With r2SCAN, we obtain for Ti$_2$ZnMgO$_6$ [R3] a lattice thermal conductivity in its best direction at 300 K by the Boltzmann equation in r2SCAN of 6.61 W/(m K).
With r2SCAN, we obtain for Rb3Ta(O2)4 [I-42m] a lattice thermal conductivity in its best direction at 300 K by the Boltzmann equation in r2SCAN of 0.80 W/(m K).
With r2SCAN, we obtain for AgZn2GaS4 [Pmn21] (temperature: 300) a lattice thermal conductivity in its best direction at 300 K by the Boltzmann equation in r2SCAN of 4.60 W/(m K), a mean lattice thermal conductivity with one isotope of each element at 300 K by the Boltzmann equation in r2SCAN of 4.51 W/(m K), a share of the heat-carrying phonons' scattering that is by four-phonon collisions at 300 K by the Boltzmann equation in r2SCAN of 20.0 %, a free path beyond which half of the heat is carried at 300 K by the Boltzmann equation in r2SCAN of 136.8 nm, a lattice thermal conductivity along a at 300 K by the Boltzmann equation in r2SCAN of 4.60 W/(m K) and a lattice thermal conductivity along b at 300 K by the Boltzmann equation in r2SCAN of 4.29 W/(m K).
With r2SCAN+rVV10, we obtain for BeAl2SiN4 [I-42m] a lattice thermal conductivity in its best direction at 300 K by the Boltzmann equation in r2SCAN of 128.43 W/(m K).